Simulation summary

crystal, space group, system, method, remark, result
bare Ru(0001), -, "surface Ru atom (bonded to 9 Ru, and to Ti of the adsorbate; level with the adsorbate-free surface's top heavy atom; one of 2 alike) beside the adsorbed product of the step TiCl2* → TiCl* + Cl* (earlier: TiCl4 dissociates at its bond to Cl, then the fragment gives Cl to the face), coverage 0.99 per nm²", r²SCAN+rVV10, the product may have lower forms, shortest Ru–Ru bond length 2.59 Å; longest Ru–Ru bond length 2.83 Å; bond length between surface Ru and adsorbate Ti 2.37 Å
W solute at the Σ5(210)[001] STGB in fcc Rh, -, one solute per 0.81 nm² of boundary area, DFT (PBEsol), the same calculation in r2SCAN missed its lab check, "ΔE_seg for the most stable segregation site, bulk Rh substitutional reference (negative = attractive) -0.08 eV"
"m-ZrO2 (001) slab in vacuum (P21/c, 6 cation layers)", -, "27 Å² surface cell, 3 H2O added to each of the top and bottom faces", r²SCAN on r²SCAN+rVV10 geometries, the same calculation in r2SCAN+rVV10 missed its lab check, "E_surf (mean of both faces, relative to the crystal and free H2O at 0 K) -0.47 J/m^2; ΔE_ads per H2O vs. the bare slab (exothermic if negative) -1.145 eV"
"Si(100)-(2×1), with one Cl on each dimer atom", -, "etch step (*Si)2(*SiCl)SiCl + Br2(g) → (*Si)2SiBrCl + *SiBrCl (Br2 breaking the Si-Si dimer bond), 1.18 nm² cell", rev-vdW-DF2//r²SCAN+rVV10, "r2SCAN+rVV10 missed its lab check on barriers; a ligand bridges two atoms, which the equation doesn't show; a lower path may exist", reverse activation energy 0.97 eV
rhombohedral ZnInGaO4, R3m, "rhodium incorporated on the gallium sublattice (Rh_Ga), growth conditions chosen to minimise the dopant's formation energy, chemical potentials of -0.73 eV (Rh) and -3.76 eV (Ga) referenced to the elements", r²SCAN with HSE06 band edges, not checked against measurements, "formation energy (charge +2, Fermi level at VBM) -0.45 eV; formation energy (charge +1, Fermi level at VBM) 0.26 eV; formation energy (charge 0, Fermi level at VBM) 1.72 eV; formation energy (charge -1, Fermi level at VBM) 4.60 eV; formation energy (E_F = E_g/2) 1.72 eV"
H3O⁺-mediated Si–O bond hydrolysis in Si(OSiH3)(CH3)2–OSiH3 (low-k SiCOH cluster model) in aqueous solution, -, "associative pathway, 3 additional explicit waters, etchant concentration 1 mol/L", ωB97M-V/SMD//B3LYP-D4, "this method missed its lab check; probably too high, as the hydronium must stay beside the bond", gas-phase electronic energy component of the Gibbs free energy of activation at 25 °C 0.9 kJ/mol; continuum solvation component of the Gibbs free energy barrier at 25 °C 28.1 kJ/mol; ΔZPE term of the free-energy barrier ΔG‡ at 25 °C 4.6 kJ/mol; thermal enthalpy contribution to the Gibbs free energy of activation at 25 °C -0.9 kJ/mol; entropy correction (-TΔS) to the Gibbs activation energy at 25 °C 54.6 kJ/mol
2H-AlN, -, "phosphorus incorporated on the nitrogen sublattice (P_N), charge +3, spin 1/2, about C1 symmetry, nucleus: Al with 4 N at 1.87 to 1.91 Å, 4.98 Å from the atom with the most spin", r²SCAN on HSE06 geometries, "a lower, rearranged state exists", ∫(ρ↑ − ρ↓) dV over the atom's Voronoi cell 0.008 electrons
a-InGaO (In:Ga = 3:1), -, "O atom (neighbours Ga at 1.91 Å (which has 4 O), Ga at 1.98 Å (4 O), In at 2.23 Å (5 O), In at 2.27 Å (5 O)), no defects, quench #1", r²SCAN ΔSCF, not checked against measurements; a learned potential made the glass, O 1s binding energy relative to the average for oxygen in the defect-free film 0.95 eV